Simulation summary

When a Sc atom (in C10H10O3Sc; bonded to 6 C, and to 2 O of the surface) of the adsorbed product of the step O-Sc(C5H5)2* + O3 → O-Sc(C5H5)(C5H5O3)* (earlier: ScCp3 binds at O-H and loses Cp as CpH) on OH-terminated α-cristobalite SiO2(101) bearing 4.9 single Si–OH groups per square nanometer (surface coverage 0.61 nm⁻²) is calculated with r2SCAN+rVV10 (remark: the product may have lower forms), the distance from Sc to its nearest bonded C neighbour is 2.31 Å, the longest Sc–C bond is 2.49 Å, the minimum Sc–O bond distance to the substrate is 1.95 Å, the longest adsorbate–surface Sc–O bond is 2.23 Å and the z coordinate relative to the highest non-hydrogen atom of the slab without adsorbate is 1.1 Å.